DFT results

- monoclinic RhPO5 (space group C2/c, No. 15), neutral O-site vacancy (VO) (site 2 of 3), 28-atom cell, from the pure elements: r²SCAN defect formation enthalpy ΔHf 1.69 eV
- LaYInGa intermetallic, thin (110)-oriented layer, about 8 Å thick, with Sn for the outermost In: HSE WF 3.67 eV
- Fe3Ge2 (space group C2/m), Os substituting for Fe, 1 in 18: r2SCAN+rVV10 density of states within about 0.4 eV of the Fermi energy 0.464 states/eV per atom, spin polarisation near the Fermi level -13.35 %, total spin magnetic moment of the cell 39.05 Bohr magnetons, maximum site-projected spin moment 2.534 Bohr magnetons
- cubic TiV3 intermetallic (space group Fm-3m, No. 225), neutral vanadium-on-Ti antisite defect, 32-atom cell: r²SCAN density of states within about 0.4 eV of the Fermi energy 1.695 states/eV per atom
- orthorhombic gadolinium fluoride (GdF3) (space group Pnma, No. 62), (010) facet, 10.4 Å film: HSEsol magnetization M 1.75 μ_B/atom
- cubic iron germanide (Fe3Ge) (space group Pm-3m, No. 221), Ir-on-Fe substitution (IrFe), 1 in 24: r²SCAN (remark: doubtful) total spin magnetic moment of the cell 61.19 Bohr magnetons
- rhombohedral Mg2Zn3S4Te (space group R3m, No. 160), (11-20) facet, 5.9 Å film: HSE ionisation energy 6.25 eV
- cubic LaScAl2 intermetallic (space group Fm-3m, No. 225), neutral Sc-on-La antisite defect (ScLa), 64-atom cell: HSE density of states within about 0.4 eV of the Fermi energy 0.361 states/eV per atom